Simulation summary

[PBE] CaF2-type nickel disilicide, (111) slab, 6.2 Å thick film: WF = 4.46 eV; vs measured: NiSi2 (Fm-3m): work function = 5.03 eV
[PBE] rhombohedral Sn2ZnMgO6 [#146], neutral tin antisite on the zinc site, 40-atom simulation cell (remark: doubtful: the result may have an error that comes from the set-up or the analysis): mean outward NN displacement Δr around the defect = 0.196 Å
[PBEsol] orthorhombic Ga5BAs6 [#25]: unit-cell parameter a = 3.902 Å, length of lattice vector b = 11.78 Å, unit-cell parameter c = 5.547 Å
[LDA] 2H-WTe2 [P63/mmc], sheet, 2 layers: theoretical lowest direct bandgap = 1.063 eV
[LDA] cubic FeMn [#221], (110) slab, 9.7 Å thick film (remark: doubtful): WF = 5.20 eV
[PBEsol] A15 trimolybdenum silicide [#223], neutral silicon antisite on the molybdenum site, 32-atom simulation cell: density of states N(E) averaged over approximately EF ± 0.4 eV = 0.500 states/eV per atom
[LDA] HfZrO2STe [P21]: volumetric mass density = 7.896 g/cm3, mean distance to the closest neighbouring atom = 2.266 Å, unit-cell parameter a = 5.747 Å, length of lattice vector b = 5.770 Å, unit-cell parameter c = 5.854 Å, interaxial angle β in the conventional cell = 91.77 °
[PBE] orthorhombic Cd3F2Br3Cl [#42]: theoretical bandgap energy = 1.91 eV
[PBE] NiAs-type chromium antimonide, (11-20) slab, 8.0 Å thick film: WF = 4.58 eV
[GFN1-xTB (tight binding)] hexagonal MoNbSe4 [#187] (remark: doubtful: it relaxed to a cell whose proportions differ from the given one's by over 8%): density of states N(E) averaged over approximately EF ± 0.4 eV = 0.585 states/eV per atom
[PBEsol] hexagonal lanthana [#164], (11-20) slab, 9.8 Å thick film: conduction band minimum below the vacuum level = 1.17 eV; vs measured: La2O3 (P-3m1): electron affinity = 1.9 eV
[r2SCAN] 2H AlCu3 martensite, (001) slab, 4.6 Å thick film: WF = 4.78 eV
[PBEsol] orthorhombic HfSiC2 [#36], neutral oxygen interstitial defect, (10-10) biaxial strain ε = +1.5% (indexed on the ordered crystal's axes), 32 atoms per cell: maximum atomic displacement in the host lattice = 0.392 Å
[LDA] rhombohedral InScO3 [#148], (0001) slab, 19.2 Å thick film: conduction band minimum below the vacuum level = 3.55 eV
[PBE] Ta2VC3 [I4/mmm], neutral C vacancy (next to 2 Ta and 4 V), 30-atom cell, from the pure elements (remark: doubtful: it includes the strain energy of another functional's geometry): defect formation enthalpy ΔHf = -0.20 eV
[r2SCAN] trigonal Al2GaP3 [#156], (11-20) slab, 7.7 Å thick film: conduction band minimum below the vacuum level = 4.29 eV